Formula, Space group, Theory, net magnetic moment μ [μ_B/atom]
Ga6B, P63/mcm, r2SCAN, 0.00